Simulation summary

compound, symmetry, case, theory, remark, result
β-Si₃N₄(0001) termination carrying 6.0 NH₂ + 6.0 NH per nm², -, "C atom (in C5H13O2Si; bonded to 3 H and O; 2.1 Å above the adsorbate-free surface's top heavy atom) of the adsorbed product of the step N-H* + Si(nPr)(OMe)3 → N-Si(nPr)(OMe)2* + MeOH, adsorbed at a surface density of 0.67 × 10¹⁴ per cm²", PBEsol ΔSCF on r2SCAN+rVV10 geometries, not checked against measurements; the product may have lower forms, core-level C 1s binding-energy shift (relative to C bonded to 3 H and O in gaseous Si(nPr)(OMe)3) -1.71 eV
organosilicate glass (SiCOH) with two methyl groups to three Si (modelled as Si27C18O45H54), -, "reaction Si-O + NH3 → Si-NH2 + H-O of one molecule with one Si-O bond, at one 1.61 Å bond picked as typical, with the attacked Si bonded to 4 O, and the leaving O to 2 Si at an angle of 145° to the bond", PBE0-D3(BJ) on r2SCAN+rVV10 geometries, "barely checked against measurements; the glass is a bond-switching model; probably about 0.2 eV too low, to judge by coupled cluster on molecules", ΔE‡ (relative to the separated gas molecule and glass) 1.62 eV; barrier height from the molecule's lowest-energy configuration adjacent to the bond 1.98 eV
H₃PO₄ attack on an Al(OH)₂(H₂O)-NHAl(OH)₂(H₂O) cluster representing AlN with Al–N bond rupture in aqueous medium, -, "3 additional explicit H₂O, etchant at 1 mol L⁻¹, path starting with binding of the new group at the metal center", r2SCAN-D4/SMD//B3LYP-D4, "this method missed its lab check; the metal has fewer neighbors than in many solids, so may react far more easily than its film; the metal may hold too few waters; ωB97M-V's barriers on metals are below measured ones; forms with a further bridge, which can be much lower, were left out", ΔG‡ at 25 °C (maximum rise in G from the reactants or any prior minimum) 50.6 kJ/mol; base-10 logarithm of the per-bond Eyring rate in s⁻¹ at 25 °C and an etchant concentration of 1 mol L⁻¹ 3.9
amorphous HfO₂ film surface with an areal OH density of 6.7/nm², -, "reaction O-H* + GaMe3 → O-GaMe2* + CH4 (GaMe3 = trimethylgallium), lateral cell area 1.19 nm², under 10 Pa of gas", transition-state theory on ωB97M-V//r2SCAN+rVV10, r2SCAN+rVV10 missed its lab check on sticking probabilities; one patch of a glass that a learned potential made, "Arrhenius activation energy of the reaction from the adsorbed state at 250 °C 0.65 eV; lg(k/s⁻¹) for the reaction starting from the adsorbed state, 250 °C 5.9; log k_b (base 10, backward reaction, s⁻¹) at 250 °C -6.7; log10 of the reactive sticking coefficient at 250 °C -2.3"
amorphous Al₂O₃ film surface with an areal OH density of 7.2/nm², -, "butylamine adsorbed, lateral cell area 1.11 nm², under 10 Pa of gas", transition-state theory on ωB97M-V//r2SCAN+rVV10, not checked against measurements; one patch of a glass that a learned potential made; the slab has a lower form, "log10(equilibrium coverage) of the molecularly adsorbed species at 250 °C, as a fraction of sites and with reactions neglected 0.0"
AlN, P63mc, "ordered alloy with Sc on 1 of 4 Al sites, wurtzite structure, neutral Al3ScN4 cell of symmetry P3m1, Sc fills whole (0001) planes, in shear on (10-10) along [-12-10], other stresses relaxed", RPBE, -, true shear stress at a shear strain of 21% 12.9 GPa; true shear stress at a shear strain of 22.8% 12.8 GPa; true shear stress at a shear strain of 24.5% 12.4 GPa
reaction RuOF₄* + Zn* → RuOF₃* + ZnF* on the Ru(0001) surface, -, -, rev-vdW-DF2, "this method missed its lab check; the saddle is only one stage's, and another may be higher; DFT didn't follow the whole path; the top lies below the separated reactants or products", activation energy relative to the separately adsorbed reactants -0.02 eV
SiH₂I₂ adsorbed on the α-quartz SiO₂ (0001) surface (9.7 geminal silanols nm⁻²), -, associative (non-dissociative) adsorption at 0.70 nm⁻², r2SCAN+rVV10, -, "adsorbate charge state from Bader charge analysis (net charge, electron gain negative) 0.05 e; E_vac(after adsorption) − E_vac(before adsorption) -0.10 eV"
"aqueous conversion of [In(C6H4O2)(H2O)4]⁺ (octahedral, singlet, ligand bound by 2 phenolic O) to [In(C6H5O2)(OH)(H2O)4]⁺ (octahedral, singlet, ligand bound by 1 phenolic O, protonated at phenolic O)", -, "balanced by liquid water; ligand, in any protonation state: catecholate", ωB97M-V/SMD//B3LYP-D4 with no outer waters, not checked against measurements, standard Gibbs free energy change at 25 °C 21.4 kJ/mol
"Zn and Si co-doped wurtzite AlN (8.33% and 8.33% of cation sites, respectively)", -, "fully relaxed, single Al₄₀Zn₄Si₄N₄₈ SQS", DFT-r2SCAN, the same calculation in r2SCAN+rVV10 missed its lab check, kt2 (electromechanical coupling) 5.3 %
reaction Ni(EtCp)2* → Ni(EtCp)* + (EtCp)* on Ni-terminated δ-Ni2Si(100) (axes b < a < c), -, -, r2SCAN+rVV10//rev-vdW-DF2, "the same calculation in rev-vdW-DF2 missed its lab check; the path may rise further; only an estimate, as no saddle converged", activation energy (E_a) relative to the adsorbed reactant state 0.74 eV; transition-state energy relative to the gas-phase reactant -1.26 eV
a-InGaZnO₄, -, "In atom (neighbours O at 2.08, 2.17, 2.18, 2.19 and 2.22 Å; nearest metal Zn at 2.92 Å; 2.35 Å from the defect) at an O vacancy (charge +1; the missing O was bonded to 2 In, 1 Ga and 1 Zn; nearest metals Ga at 1.7 Å, In at 2.4 Å, Zn at 2.6 Å, In at 2.8 Å and Zn at 3.2 Å)", HSE06 on r2SCAN geometries, not checked against measurements; a learned potential made the glass; this method's Ga and In couplings were 30 to 70% too small in two measured radicals; the isotropic part lacks core polarization; this form is never the stable one in HSE06, ¹¹⁵In isotropic hyperfine coupling constant 506 MHz; ¹¹⁵In hyperfine coupling tensor principal component (smallest in magnitude) 483 MHz; A_mid(¹¹⁵In) (hyperfine principal value of intermediate magnitude) 485 MHz; largest-magnitude principal value of the ¹¹⁵In hyperfine tensor 550 MHz
gaseous TiCl2I, -, name: dichloroiodotitanium, binary-encounter-Bethe (BEB) theory on Hartree-Fock orbitals with an ωB97M-V threshold, not checked against measurements; its ionization threshold is unsure; Hartree-Fock's electronic state may differ from DFT's, "σ_ion (total, electron impact, 70 eV) 14.2 Å²; σ_ion (total, electron impact, 100 eV) 13.4 Å²; σ_ion (total, electron impact, 200 eV) 10.2 Å²; σ_ion (total, electron impact, 500 eV) 5.86 Å²; σ_ion (total, electron impact, 1000 eV) 3.51 Å²"
aqueous [Ce(SO₄)(H₂O)₇]⁺ ion, -, "dodecahedral, doublet, ligand bound by 1 sulfuryl O; ligand, in any protonation state: sulfate", B3LYP-D4/C-PCM with no outer waters, -, d(O–H) of the most positively charged hydrogen 0.970 Å; vibrational ZPE 482.9 kJ/mol; cerium coordination number (CN) 8
NbN, P-6m2, "Co migration by the vacancy mechanism, on Nb's site, paired with a vacancy of Nb", PBEsol on r2SCAN geometries, the same calculation in r2SCAN missed its lab check, diffusion activation energy at constant vacancy concentration 2.13 eV
amorphous Ga-Zn mixed oxide with a molar Ga-to-Zn ratio of 2:1, -, "O atom (bonded to 2 Ga and 1 Zn; 3.41 Å from the defect) at an O vacancy (charge +2; the missing O was bonded to 3 Ga; nearest metals Ga at 2.2 Å, Ga at 2.2 Å, Ga at 2.8 Å, Ga at 3.3 Å and Zn at 3.4 Å)", DFT-r2SCAN, such values missed their lab check; a learned potential made the glass; includes a lasting rearrangement of the glass, ¹⁷O NMR quadrupolar coupling parameter C_Q 5.83 MHz; electric field gradient asymmetry parameter 0.41
amorphous In-Ga-Zn oxide (In:Ga:Zn = 1:3:6), -, "O atom (bonded to 2 Ga and 1 Zn; 3.73 Å from the defect) at an O vacancy (charge +2; the missing O was bonded to 1 Ga and 2 Zn; nearest metals Ga at 1.8 Å, Zn at 2.6 Å, Zn at 3.0 Å, Zn at 3.3 Å and Zn at 3.5 Å)", HSE06 on r2SCAN geometries, such values missed their lab check; a learned potential made the glass; includes a lasting rearrangement of the glass, ¹⁷O NMR quadrupolar coupling parameter C_Q 6.13 MHz
the aqueous reaction CH3C(O)OOH + Ge(SiH3)3(SiH2OH) → CH3COOH + Ge(SiH3)3(OSiH2OH), -, "undissociated molecules at 1 mol/L in pure water, no explicit solvent", LC-ωPBE-D3(BJ)/SMD//B3LYP-D4, checked against only a few measurements, change in Gibbs energy on reaction at 25 °C -428.4 kJ/mol
amorphous Ga-Zn mixed oxide with a molar Ga-to-Zn ratio of 1:1, -, "Ga atom (with a share of the trapped electrons; neighbours O at 1.84, 1.85 and 1.98 Å; nearest metal Ga at 2.51 Å; 1.45 Å from the defect) at an O vacancy (charge 0; the missing O was bonded to 2 Ga and 2 Zn; nearest metals Ga at 1.4 Å, Ga at 1.6 Å, Zn at 2.3 Å, Zn at 2.8 Å and Zn at 2.9 Å)", LAK ΔSCF on r2SCAN geometries, not checked against measurements; a learned potential made the glass, XPS chemical shift ΔE_b of the Ga 2p level relative to its mean in the defect-free film -0.13 eV
isolated neutral Rb–Ba diatomic system, -, "lowest potential curve found, separated-atom asymptote set to zero", scalar-relativistic LDA, not checked against measurements, pair potential V(r) at r = 2.4 Å 2.898 eV; pair potential V(r) at r = 2.6 Å 1.668 eV; pair potential V(r) at r = 2.8 Å 1.002 eV; pair potential V(r) at r = 3 Å 0.606 eV; pair potential V(r) at r = 3.25 Å 0.302 eV; pair potential V(r) at r = 3.5 Å 0.089 eV
hydrogen-passivated silicon (110) surface outside the reaction site, -, "reaction SiH3CH3(g) → SiH3* + CH3* (dissociative adsorption) at two bonded surface atoms (bare Si and bare Si), 1.25 nm² slab cell", transition-state theory on rev-vdW-DF2//r2SCAN+rVV10, r2SCAN+rVV10 missed its lab check on barriers, log10 of the reaction rate per free site in s⁻¹ from the gas at 1 Torr and 400 °C -5.3; log10 of the reaction rate per free site in s⁻¹ from the gas at 1 Torr and 600 °C -3.7; log10 of the reaction rate per free site in s⁻¹ from the gas at 1 Torr and 800 °C -2.7; log10 of the reaction rate per free site in s⁻¹ from the gas at 1 Torr and 1000 °C -1.9; log10 of the rate constant in s⁻¹ from the adsorbed state at 400 °C 2.6; log10 of the rate constant in s⁻¹ from the adsorbed state at 600 °C 4.8
a-Y₂Si₂O₇, -, -, DD-PBE0 on r2SCAN+rVV10 cells, a learned potential made the glass, theoretical band gap measured between the tail-state edges 7.46 eV
4H-SiC, "P6₃mc, hexagonal", "Fe at an interstitial site, at the lowest point of the migration energy curve", DFT-HSE06, a rival form or path lies close; the supercell may bias an open shell's anisotropy; not checked against measurements, "minimum eigenvalue of the elastic dipole tensor P(q = +2), electron chemical potential at the VBM (positive for a defect that expands the host) -1.8 eV; intermediate principal double-force moment of the defect (elastic dipole, positive = expansive), charge +2, Fermi level at the top of the valence band 11.8 eV; most positive principal value of the elastic dipole tensor for charge state +2, Fermi level pinned at the VBM (positive for an expansive defect) 11.8 eV"
atomic C adsorbed on Si-terminated Mo3Si(110), -, -, RPBE//rev-vdW-DF2, the same calculation in rev-vdW-DF2 missed its lab check, "E_f (vs. CH₄(g), H₂(g)) 2.74 eV"